{"formula": "c-elemental silicon", "case": "complex formed by a lattice vacancy and antimony on a lattice site, charge 0, spin 1/2, about Cs symmetry, nucleus: Si with 3 Si at 2.36 to 2.50 Å, 3.67 Å from the atom with the most spin, mean of 2 alike", "xc": "HSE06", "remark": "the ground state is unsure; the isotropic part lacks core polarization", "principal ²⁹Si hyperfine value (smallest in size) [MHz]": -11.5, "principal ²⁹Si hyperfine value (middle in size) [MHz]": -12.7, "principal ²⁹Si hyperfine value (largest in size) [MHz]": -15.7}